{"compound": "Ca3IrSi3", "space_group": "Cmcm", "method": "r2SCAN", "bulk modulus [GPa]": 79}
{"compound": "Sr2NbO4", "space_group": "I4/mmm", "method": "r2SCAN", "bulk modulus [GPa]": 141}
{"compound": "SrMgAgAl2", "space_group": "Imm2", "method": "r2SCAN", "bulk modulus [GPa]": 53}
{"compound": "Rb2S5", "space_group": "P212121", "method": "r²SCAN+rVV10", "bulk modulus [GPa]": 16}
{"compound": "MgAgAl", "space_group": "Pnma", "method": "r2SCAN", "bulk modulus [GPa]": 70}
{"compound": "Co3Ga2Al2", "space_group": "R-3m", "method": "r2SCAN", "bulk modulus [GPa]": 134}
{"compound": "La6CrSn2S14", "space_group": "P1", "method": "r2SCAN", "bulk modulus [GPa]": 58}
{"compound": "RuW2Te4", "space_group": "P1", "method": "r²SCAN+rVV10", "bulk modulus [GPa]": 48}
{"compound": "FeNiPd4", "space_group": "Cmmm", "method": "r2SCAN", "bulk modulus [GPa]": 185}
{"compound": "CuMg4O5", "space_group": "I4/mmm", "method": "r2SCAN", "bulk modulus [GPa]": 173}
{"compound": "MgFeSiO4 olivine", "method": "r²SCAN+U", "bulk modulus [GPa]": 137}
{"compound": "Bi2TeS2", "space_group": "R-3m", "method": "r²SCAN+rVV10", "bulk modulus [GPa]": 34}
{"compound": "L21-Ni2TiAl", "method": "r2SCAN", "bulk modulus [GPa]": 181}
{"compound": "Ni5Cu2Zn", "space_group": "I4/mmm", "method": "r2SCAN", "bulk modulus [GPa]": 191}
{"compound": "Ca3LaIn2", "space_group": "Pmc2_1", "method": "r2SCAN", "bulk modulus [GPa]": 31}
{"compound": "RbNdMo2O8", "space_group": "Pbcn", "method": "r2SCAN", "bulk modulus [GPa]": 32}
{"compound": "SnBS3", "space_group": "P2_1/c", "method": "r²SCAN+rVV10", "bulk modulus [GPa]": 23}
{"compound": "BiCu2AlSe4", "space_group": "I-42m", "method": "r²SCAN+rVV10", "bulk modulus [GPa]": 63}
{"compound": "Cu3(P2O7)2", "space_group": "P-1", "method": "r2SCAN", "bulk modulus [GPa]": 40}
{"compound": "Zr2V2C3", "space_group": "C2/m", "method": "r2SCAN", "bulk modulus [GPa]": 208}
{"compound": "C8H9BrF3NO", "space_group": "P1", "method": "r²SCAN+rVV10", "bulk modulus [GPa]": 13}
{"compound": "ordered Mg0.5Hg0.5Se", "space_group": "I-42d", "method": "r²SCAN+rVV10", "bulk modulus [GPa]": 52}
{"compound": "Mg2In2Bi3", "space_group": "P-1", "method": "r²SCAN+rVV10", "bulk modulus [GPa]": 38}
{"compound": "Y2SbSe", "space_group": "Pmmn", "method": "r²SCAN+rVV10", "bulk modulus [GPa]": 74}